Computed values

| Compound | Space group | Theory | Formation energy per atom [eV/atom] |
|---|---|---|---|
| NaFe2TiO6 | C2 | r²SCAN | -2.05 |